Calculated properties

We ran r2SCAN meta-GGA on the (010) surface of CuInS2 (Pna21) (7.7 Å film) and found that its surface energy σ is 0.50 J/m2.

When Sb on the S site (next to 1 Hf and 2 Ti) in HfS8SnTi2 (C2/m) (1 of 32 replaced) is calculated with r2SCAN meta-GGA, the mean density of states in a window of roughly ±0.4 eV centred on E_F is 0.291 states/eV per atom.

When a (11-20) slab of AlCOY (P63mc) (slab thickness = 3.4 Å) is calculated with r2SCAN meta-GGA, the surface energy σ is 1.46 J/m2.

We ran r2SCAN+D3(BJ) on a two-dimensional (2D) nanosheet of Se10Sn3Zr2 (C2/m) (1L) and found that its heat of formation is -0.79 eV/atom.

We ran DFT (PBEsol) on InAl4AsPSb3 (Cm) and found that its average volume per atom is 26.8 Å³ per atom.

We ran EAM (force field) on a (110) slab of L10 FeNi (P4/mmm) (slab thickness = 3.5 Å) and found that its surface energy σ is 1.72 J/m2.

We ran PET-MAD-S 1.6 (machine-learned potential) on a neutral Al vacancy (next to 6 Al, 3 Cu, 2 Ni and 3 Pt) in PtNiCuAl3 (P3m1) (36-atom cell, from the pure elements) and found that its formation energy E_f is 1.02 eV.

When a (010) slab of NiO6V2 (Amm2) (slab thickness = 5.3 Å) is calculated with r2SCAN meta-GGA, the CBM depth below vacuum is 6.06 eV.

We ran DFT (PBEsol) on Cd6MgSeTe6 (R3m) and found that its K_0 is 41 GPa.

When Ti2CoAl (R3m) is calculated with MACE-MPA-0 (machine-learned potential) (remark: doubtful: it relaxed to a cell whose proportions differ from the given one's by over 8%), the frequency of the lowest Γ-point optical mode (negative values denote imaginary frequencies) is 59.40 1/cm.

When a neutral Cu vacancy in TiCo4Cu (F-43m) (24-atom cell, from the pure elements) is calculated with DFT (PBEsol), the formation energy E_f is 2.17 eV.

We ran SevenNet-l3i5 (machine-learned potential) on Ba2SrGaO (P4/mmm) and found that its Voigt–Reuss–Hill shear modulus is 15.22 GPa, its E_VRH is 38.73 GPa, its C11 is 50.81 GPa, its C12 is 13.23 GPa, its C13 is 19.53 GPa and its C33 is 48.97 GPa.

We ran r2SCAN meta-GGA on Cu on the Sn site (4-fold site) in CdMg3O6Sn2 (Pm) (1 of 4 replaced) and found that its theoretical maximum bandgap in the neighbourhood of the Fermi energy is 0.922 eV and its theoretical E_LUMO − E_HOMO is 0.922 eV.

When a (010)-oriented slab of Pt2Ti (about 8 Å thick, with nickel in place of the outermost platinum) is calculated with r2SCAN meta-GGA, the mean density of states in a window of roughly ±0.2 eV centred on E_F is 0.858 states/eV per atom, the DOS spin polarization near E_F is 5.75 % and the maximum site-projected spin moment is 0.818 μ_B.

When AlO3Si (P-31m) is calculated with DFT (PBEsol), the C33 is 241.8 GPa, the C44 is 59.02 GPa, the maximum zone-centre vibrational frequency of the computational cell is 909.5 1/cm, the Poisson's ratio (Voigt–Reuss–Hill average) is 0.262, the polycrystalline longitudinal sound velocity is 9.363 km/s and the v_t (polycrystal) is 5.317 km/s.

We ran r2SCAN meta-GGA on a neutral Al vacancy (site 3 of 3) in Ga3Al3P4As2 (Pm) (24-atom cell, from the pure elements) and found that its formation energy E_f is 4.85 eV.